Calculated properties

With HSE06, we obtain for neutral V_La (16-fold site) in La-Pd-Zn compound La2Pd5Zn2 (P4/mmm) (36-atom supercell, referenced to the pure elements) (remark: doubtful: it includes the strain energy of another functional's geometry) an energy of formation of 3.3 eV.